First-principles data

We ran HSE03 on Zr2MnSi2 in C2/m and found that its volume is 16.1 Å³/atom.